monoclinic zirconium oxide, missing O atom neighboring a Ga substitutional on Zr, charge 0, spin 1/2, on the O site with 3 Zr at a mean 2.09 Å, about C1 symmetry, nucleus: Zr with 6 O at 2.04 to 2.28 Å, 3.48 Å from the atom with the most spin by DFT-HSE06 (remark: hardly checked against measurements for such a metal; this charge is never the stable one; much of the isotropic part may be the PAW potential's error; the isotropic part is numerically unsure by about 3 MHz; the orbital term is left out, and may be large; the isotropic part lacks core polarization) → ⁹¹Zr principal hyperfine coupling constant of smallest magnitude -29.9 MHz, ⁹¹Zr hyperfine interaction tensor eigenvalue of second-largest magnitude -37.7 MHz, largest-magnitude principal value of the ⁹¹Zr hyperfine tensor -63.6 MHz